Computed values

PBEsol on r2SCAN geometries run on bare monoclinic HfO2(-111), one impact of a neutral 25 eV Xe atom, incident along the normal, aimed at a point 0.1 Å from the highest Hf atom, on a line that passes 1.69 Å from O at the top and 0.10 Å from Hf 0.9 Å below the top, slab at 0 K, at the moment of the greatest force on the projectile (remark: not checked against measurements; one trajectory, not a mean) finished: potential energy relative to the slab at rest and the projectile at infinity = 15.35 eV
RPBE on r2SCAN geometries run on reconstructed clean β-Si3N4(0001), one impact of a neutral 50 eV Ar atom, incident along the normal, aimed at a point 0.1 Å from the highest atom, which is N, on a line that passes 0.10 Å from N at the top and 1.47 Å from Si 0.6 Å below the top, slab at 0 K, at the moment of the greatest force on the projectile (remark: not checked against measurements; one trajectory, not a mean) finished: potential energy relative to the slab at rest and the projectile at infinity = 18.03 eV
PBEsol on r2SCAN geometries run on Br-terminated Si(100)-(2×1) (one Br per dimer atom), one impact of a neutral 75 eV Ar atom, incident along the normal, aimed at a point 0.1 Å from the highest Si atom, on a line that passes 0.77 Å from Br 2.1 Å above the top and 0.10 Å from Si at the top, slab at 0 K, at the moment of the greatest force on the projectile (remark: not checked against measurements; one trajectory, not a mean) finished: potential energy relative to the slab at rest and the projectile at infinity = 33.80 eV